Computed values

- CH3PbNO (Pnma): r²SCAN+rVV10 ΔEf 0.01 eV per atom
- Pd3Fe7 (C2/m): HSE (remark: doubtful: it includes the strain energy of another functional's geometry) ΔEf -0.14 eV per atom
- RuCoNi (P3m1): GGA-PBEsol magnetization M 0.76 μ_B/atom
- orthorhombic KLaTi2O6 (Amm2), in the KLaZr2O6 lattice: BLYP me* 2.01 m₀